Calculated properties

Crystal & Case & Theory & Remark & Total ionisation cross section σ$_{ion}$ for 100 eV electrons [Å²] & Total ionisation cross section σ$_{ion}$ for 200 eV electrons [Å²] & Total ionisation cross section σ$_{ion}$ for 500 eV electrons [Å²] & Total ionisation cross section σ$_{ion}$ for 1000 eV electrons [Å²] \\
\hline
gaseous POCl2 & name: dichlorooxophosphorus & binary-encounter-Bethe (BEB) theory on G0W0 levels//ωB97X-D3(BJ) & not checked against measurements & 10.5 & 8.36 & 4.89 & 2.96 \\
gaseous GeHMeCl2 & name: dichloro(methyl)germane & binary-encounter-Bethe (BEB) theory on G0W0 levels//ωB97X-D3(BJ) & not checked against measurements & 12.9 & 9.86 & 5.59 & 3.34 \\
gaseous BH2(OSiMe3) & name: (trimethylsiloxy)borane & binary-encounter-Bethe (BEB) theory on G0W0 levels//ωB97X-D3(BJ) & not checked against measurements & 16.2 & 12.7 & 7.42 & 4.48 \\
gaseous IrFCl3 & name: trichlorofluoroiridium & binary-encounter-Bethe (BEB) theory on G0W0 levels//ωB97X-D3(BJ) & not checked against measurements & 16.0 & 12.9 & 7.72 & 4.71 \\